U3Os2NiAl3 [P-62m] was studied in LDA, where its net magnetization equals 0.4 μB/atom.
Within SCAN, hexagonal AlRuTi4C2 [P-6m2] is found to have a density of electronic states g(E) within roughly 0.2 eV on either side of the Fermi level of 0.632 states/eV per atom.
Within HSE06, hexagonal Cu2Ge3 [P63/mmc] is found to have a density of electronic states g(E) within roughly 0.2 eV on either side of the Fermi level of 0.317 states/eV per atom.
Within sX-LDA, Mg8S5Se2Te [P3m1] is found to have a calculated energy band gap of 1.5 eV.
Within HSEsol, trigonal MoNb2Se2Te4 [P3m1] is found to have a calculated energy band gap of 0.0 eV.
TiCu4Cd [F-43m] was studied in LDA, where its volume per atom equals 13 A^3/atom.
Within r2SCAN+rVV10, C4H16Cl6N2Pt [Immm] (-1.6% uniaxial strain along [100]) (remark: doubtful) is found to have an average electron effective mass of 1.53 mₑ.
tetragonal Pd4Zr3As4 [I-42m] was studied in HSE06 (remark: doubtful: it includes the strain energy of another functional's geometry), where its E_form equals -0.9 eV per atom.
NiAg8 [I4/mmm] was studied in PBEsol, where its density of electronic states g(E) within roughly 0.2 eV on either side of the Fermi level equals 0.328 states/eV per atom.
orthorhombic Al2GaBN4 [Imm2] was studied in PBEsol, where its volume per atom equals 10 A^3/atom.
Within HSE06, cubic palladium monosilicide (PdSi) [Pm-3m] (pressure: 3 GPa) is found to have a calculated energy band gap of 0.0 eV. Experiment gives PdSi (B31, Pnma) at ambient pressure a band gap of 0 eV (a metal, no gap).
Within MS0, Ti5Ni3 [P4/mmm] (-2.4% biaxial strain in the (001) plane) is found to have a density of electronic states g(E) within roughly 0.2 eV on either side of the Fermi level of 0.931 states/eV per atom.
Ba5V5O14 [P-3m1] (+0.5% biaxial strain in the (0001) plane) was studied in PBEsol, where its density of electronic states g(E) within roughly 0.4 eV on either side of the Fermi level equals 0.395 states/eV per atom, its near-EF spin polarization equals 51.06 % and its max. atomic spin moment ms equals 1.114 μB.
rhombohedral ScY3O6 [R3] was studied in PBEsol, where its volume per atom equals 14 A^3/atom.
orthorhombic Pb2GeTe3 [Immm] was studied in PET-MAD-S 1.6 (machine-learned potential), where its Voigt–Reuss–Hill shear modulus equals 22.42 GPa, its VRH-averaged elastic modulus E equals 56.74 GPa, its Hill-averaged Poisson ratio equals 0.266, its polycrystalline longitudinal sound velocity equals 3.075 km/s, its isotropic aggregate VS equals 1.737 km/s and its θD^el equals 180.4 K.
hexagonal ordered Ti1.5Zr0.5BiP [P-6m2] (pressure: 10 GPa) was studied in PBEsol, where its volume per atom equals 18 A^3/atom.
Within HSE06, hexagonal Cr3U2Si [P63/mmc] is found to have a calculated energy band gap of 0.0 eV.
tetragonal ZnMnMg [P4/nmm] was studied in HSE06, where its volume per atom equals 15 A^3/atom.
TaIr3 [I4/mmm] was studied in OFR2, where its density of electronic states g(E) within roughly 0.2 eV on either side of the Fermi level equals 0.547 states/eV per atom and its E − E(Pm-3m) equals 73.35 meV/atom.
delta-SnAu (-1% (0001) biaxial strain) was studied in r2SCAN, where its strain component in the direction normal to (0001) equals 0.715 %.
Within LDA, orthorhombic AlCu2Ag2 [Imm2] (-1% strain applied along the [100] axis) is found to have a density of electronic states g(E) within roughly 0.2 eV on either side of the Fermi level of 0.269 states/eV per atom.
tetragonal ZrNbSi2Bi2 [P4mm] (-1.2% strain applied along the [001] axis) was studied in SCAN (remark: doubtful), where its density of electronic states g(E) within roughly 0.2 eV on either side of the Fermi level equals 0.315 states/eV per atom.
Within r2SCAN, CsNaMgPb [Ama2] (-0.75% uniaxial strain along [001]) is found to have a cell length a of 6.724 Å, a b-axis lattice constant of 9.075 Å, a c lattice constant of 10.90 Å, a D_calc of 3.868 g cm⁻³, a mean nearest-neighbour (NN) spacing of 3.232 Å and a shortest Pb–neighbor distance in the first coordination shell of 2.829 Å.
Within HSE06, orthorhombic ordered Mg0.6Hg0.4Se0.4Te0.6 [Imm2] is found to have a calculated energy band gap of 1.4 eV.
Within WC, rhombohedral Zn3Li4 [R-3m] (initial structure: C2/m) is found to have a calculated energy band gap of 0.0 eV.
Within r2SCAN, tetragonal Fe2RuSr3O9 [P4/mmm] is found to have a volume per atom of 12 A^3/atom.
Within rVV10, C10H6Br6N2O2 [P-1] is found to have an E_form of -0.2 eV per atom.
tetragonal HgLiNaTe2 [I-4m2] was studied in r2SCAN (remark: doubtful), where its orientationally averaged electronic relative permittivity εr,∞ equals 7.842 and its orientationally averaged refractive index in the long-wavelength limit equals 2.800.
orthorhombic NiPt4Fe5 [Pmmm] was studied in AM05, where its density of electronic states g(E) within roughly 0.2 eV on either side of the Fermi level equals 0.668 states/eV per atom, its near-EF spin polarization equals -38.73 % and its max. atomic spin moment ms equals 2.824 μB.
KMnCl3 [Pm-3m] (-3% biaxial strain in the (111) plane) was studied in r2SCAN+rVV10, where its net magnetization equals 0.0 μB/atom.
Within r2SCAN, tetragonal RuCo3La2Ge4 [P-4m2] is found to have a volume per atom of 18 A^3/atom.
Within HSE06, Y6WSe12 [R-3] is found to have a calculated energy band gap of 0.7 eV.